DFT results

monoclinic HfPtSe2Te2 (Cm, No. 8), sheet, 3-layer by HSE06+D3(BJ) → calculated minimum direct band gap 0.799 eV
monoclinic SrLaCuTe3 (P21/m, No. 11) by HSE → calculated minimum direct band gap 1.153 eV
CdTe (Pbca), (010) surface, 18.4 Å film by HISS+SOC → calculated minimum direct band gap 2.047 eV [experimental value: bulk CdTe (sphalerite, F-43m): band gap 1.5 eV (at Γ)]
trigonal PbB2O3F2 (P31m, No. 157), sheet, 1L by r2SCAN+rVV10 → calculated minimum direct band gap 4.704 eV
monoclinic BiSb3S2Te4 (Pm, No. 6), sheet, 2-layer by HSEsol → calculated minimum direct band gap 0.805 eV
Ruddlesden-Popper Ba2SnO4 (I4/mmm), (100) surface, 8.3 Å film by MS1 → calculated minimum direct band gap 2.682 eV
monoclinic SrSnS2 (Cm, No. 8) by HSE → calculated minimum direct band gap 0.868 eV
rhombohedral CdSnCl6 (R-3, No. 148), (11-20) surface plane, film 9.4 angstroms in thickness by HSE → calculated minimum direct band gap 2.534 eV